## S8Sn3Zr [P2/m], nanosheet, thickness 1 layer
r²SCAN+rVV10 results
ionization energy: 6.96 eV